DFT results

H-covered Ir(100) at a coverage of 6.8 H atoms/nm², starting from the clean surface, cell area 1.18 nm² by r²SCAN+rVV10 (remark: this method missed its lab check on level shifts) → work function Φ 5.68 eV, Φ(modified) − Φ(unmodified) -0.05 eV